DFT results

formula	system	theory	remark	activation barrier from the adsorbed reactant [eV]
isomerization of the cyclic adsorbate cyclo[CCCCHCHCH]* to ring-opened CCHCHCHCC* on Mo(321)	-	optB88-vdW//rev-vdW-DF2	the same calculation in rev-vdW-DF2 missed its lab check; the barrier may be too low, as DFT didn't follow the whole path	0.53
the reaction Me-amd* → CH3NC(CH3)NCH2* + H* on Ru(10-11)	Me-amd: N,N'-dimethylacetamidinate	RPBE//rev-vdW-DF2	-	0.79
decomposition of surface-bound COOH to surface-bound COH and oxygen adatom on Ir(211)	-	rev-vdW-DF2	this method missed its lab check	1.47
decomposition of surface-bound CH2CHCH to surface-bound CH2CHC and hydrogen adatom on Rh(111)	-	r²SCAN+rVV10//rev-vdW-DF2	the same calculation in rev-vdW-DF2 missed its lab check; the slab's lower magnetic state isn't used	0.30
N loss from adsorbed CH2N to give CH2* and N* on β-Mo2N(001) with Mo/N termination	-	optB88-vdW//rev-vdW-DF2	the same calculation in rev-vdW-DF2 missed its lab check	1.24